Computed values

crystal & symmetry & system & theory & remark & result \\
\hline
amorphous NiSi$_2$ (a-NiSi$_2$) & - & simulated melt quench, clamped nuclei & r2SCAN + Kubo-Greenwood on PBEsol geometries & this method missed its lab check on glasses; such Si-rich glasses come out far too low; a learned potential made the glass & residual resistivity ρ$_0$ 163 μΩ cm \\
TiC & Fm$\bar{3}$m & chlorine atoms randomly occupying carbon lattice sites, 12% of C sites, equivalent to 5.8 per 100 total lattice sites, no thermal vibrations, isotropic average & r2SCAN + Kubo-Greenwood on PBEsol geometries & not checked against measurements & residual resistivity ρ$_0$ 99.8 μΩ cm; specific residual resistivity of the defects ρ$_0$/c 17 μΩ cm per % of sites \\
ZrN & Fm-3m & randomly placed Cl atoms on N sites, 5.8 per 100 lattice sites, or 12% of the N sites, atoms at rest, averaged over directions & r2SCAN + Kubo-Greenwood on PBEsol geometries & not checked against measurements & residual resistivity ρ$_0$ 36.1 μΩ cm; specific residual resistivity of the defects ρ$_0$/c 6.3 μΩ cm per % of sites \\
Ni2Si & Pnma & randomly placed Si atoms on Ni sites, 12.0 per 100 lattice sites, or 18% of the Ni sites, atoms at rest, averaged over directions & PBEsol + Kubo-Greenwood & not checked against measurements; many defects may have changed form on relaxing; a cell changed shape, which a film might not allow & residual resistivity ρ$_0$ 88.3 μΩ cm; specific residual resistivity of the defects ρ$_0$/c 7.4 μΩ cm per % of sites \\